DFT results

The reaction GeH4(g) + H* → GeH3* + H2(g) (exchange with a surface group; the two bonds swap partners) at a surface Si atom on hydrogen-terminated Si(001)-2×1 surface, in-plane strain +3.0% (positive = tensile) (surface supercell of 2.51 nm²) was studied in RPBE//r²SCAN+rVV10 (remark: not checked against measurements; a lower path may exist), where its energy barrier measured from the adsorbed state equals 2.43 eV, its relative energy of the transition state (zero = separated reactants) equals 2.60 eV, its activation energy of the reverse reaction starting from the adsorbed products equals 2.68 eV and its energetic span of the reaction path, desorption included (largest rise from any state to a later one) equals 2.60 eV.